First-principles data

Within a hydrogen-like model (on r2SCAN+rVV10's band mass), a Ge-on-Ag substitution (Ge_Ag) in monoclinic Ag2CdSnSe3S [Cm] (remark: a hydrogen-like estimate) is found to have a defect's donor level by DD-RSH-CAM, below the conduction-band bottom of 0.01 eV.